Within hybrid DFT (HSE06), NbRuO4 (space group Cmmm) is found to have a shear modulus (Hill average) of 97.44 GPa, a Young's modulus (Hill average) of 260.1 GPa, a Poisson's ratio (Hill average) of 0.335, a longitudinal speed of sound in a polycrystal of 7.790 km/s, a transverse speed of sound in a polycrystal of 3.883 km/s and an elastic Debye temperature of 582.4 K.

CsRbLi3I5 (space group Cm) was studied in PET-MAD-S 1.6 (machine-learned potential), where its shear modulus (Hill average) equals 5.93 GPa, its Young's modulus (Hill average) equals 15.34 GPa, its highest zone-centre vibration of the computed cell equals 305.2 cm⁻¹, its energy of mixing from Cs2Li3I5 and Rb2Li3I5 in the C2/m structure equals 1.230 meV/atom, its Poisson's ratio (Hill average) equals 0.293 and its longitudinal speed of sound in a polycrystal equals 2.291 km/s.

Within DFT (PBEsol), tetragonal As2 Ga3 In1 P2 (space group P4̄m2) is found to have a shear modulus (Hill average) of 41.06 GPa, a Young's modulus (Hill average) of 103.5 GPa, an elastic constant C11 of 135.1 GPa, an elastic constant C12 of 27.41 GPa and an elastic constant C13 of 53.00 GPa.

Within MACE-MPA-0 (machine-learned potential), monoclinic Ca1 Ge4 O9 (space group C2) is found to have a shear modulus (Hill average) of 48.99 GPa, a Young's modulus (Hill average) of 128.2 GPa, a Poisson's ratio (Hill average) of 0.309, a longitudinal speed of sound in a polycrystal of 6.292 km/s, a transverse speed of sound in a polycrystal of 3.310 km/s and an elastic Debye temperature of 473.7 K.

rhombohedral Br1 Cd1 N1 Sr1 (space group R3̄m) was studied in PET-MAD-S 1.6+D3(BJ) (machine-learned potential), where its shear modulus (Hill average) equals 28.34 GPa, its Young's modulus (Hill average) equals 74.23 GPa, its elastic constant C11 equals 116.3 GPa, its elastic constant C12 equals 44.73 GPa, its elastic constant C13 equals 38.05 GPa and its elastic constant C33 equals 111.3 GPa.

Within PET-MAD-S 1.6 (machine-learned potential), hexagonal P1 Zn2 Zr6 (space group P6̄2m) is found to have a shear modulus (Hill average) of 31.22 GPa, a Young's modulus (Hill average) of 85.04 GPa, an elastic constant C11 of 140.3 GPa, an elastic constant C12 of 71.42 GPa, an elastic constant C13 of 94.81 GPa and an elastic constant C33 of 119.9 GPa.

monoclinic Cl1 H2 Lu1 S2 (space group P2₁/m) was studied in DFT (PBEsol), where its shear modulus (Hill average) equals 9.76 GPa, its Young's modulus (Hill average) equals 25.86 GPa, its Poisson's ratio (Hill average) equals 0.325, its longitudinal speed of sound in a polycrystal equals 2.906 km/s and its transverse speed of sound in a polycrystal equals 1.479 km/s.

orthorhombic Cd2 Hg1 Mg1 O4 (space group Cmmm) was studied in WC, where its shear modulus (Hill average) equals 41.13 GPa, its Young's modulus (Hill average) equals 112.6 GPa, its highest zone-centre vibration of the computed cell equals 471.3 cm⁻¹, its Poisson's ratio (Hill average) equals 0.369, its longitudinal speed of sound in a polycrystal equals 4.810 km/s and its transverse speed of sound in a polycrystal equals 2.194 km/s.

Within PET-OMAD-S (machine-learned potential), tetragonal Nb1 Pt2 Zn1 (space group P4/mmm) is found to have a shear modulus (Hill average) of 80.67 GPa, a Young's modulus (Hill average) of 213.2 GPa, an elastic constant C11 of 311.2 GPa, an elastic constant C12 of 111.5 GPa, an elastic constant C13 of 169.9 GPa and an elastic constant C33 of 266.6 GPa.

tetragonal Hf1 Pt8 (space group I4/mmm) was studied in SevenNet-0 (machine-learned potential), where its shear modulus (Hill average) equals 31.64 GPa, its Young's modulus (Hill average) equals 90.68 GPa, its elastic constant C11 equals 254.9 GPa, its elastic constant C12 equals 212.1 GPa, its elastic constant C13 equals 207.4 GPa and its elastic constant C33 equals 272.4 GPa.

trigonal Ge2 Ru3 (space group P3̄m1) was studied in PET-MAD-S 1.6 (machine-learned potential), where its shear modulus (Hill average) equals 52.55 GPa, its Young's modulus (Hill average) equals 142.9 GPa, its elastic constant C11 equals 257.7 GPa, its elastic constant C12 equals 152.2 GPa, its elastic constant C13 equals 127.9 GPa and its elastic constant C33 equals 214.7 GPa.

triclinic Cl6 Li1 Os1 (space group P1̄) was studied in DFT (PBEsol), where its shear modulus (Hill average) equals 11.41 GPa, its Young's modulus (Hill average) equals 28.33 GPa, its highest zone-centre vibration of the computed cell equals 372.8 cm⁻¹, its largest spin moment on one atom equals 1.485 μB, its Poisson's ratio (Hill average) equals 0.242 and its longitudinal speed of sound in a polycrystal equals 2.922 km/s.